Simulation summary

1. Sc4Ir intermetallic (#2): LDA calculated band gap 0.00 eV
2. Cs2MoO2S2 (C2/c): HSE06 calculated band gap 3.37 eV